First-principles data

Q: What does ωB97M-V//ωB97X-D3(BJ) give for the gas-phase dissociation BF2I → BFI + F (remark: not checked against measurements)?
A: The bond dissociation energy at 0 K is 7.17 eV.

Task: estimate the B2GP-PLYP-D3(BJ)//ωB97X-D3(BJ) result for the gas-phase dissociation CHF2O → CHF2 + O (parent molecule: difluoromethoxy radical) (remark: not checked against measurements).
Answer: bond dissociation energy at 0 K 4.11 eV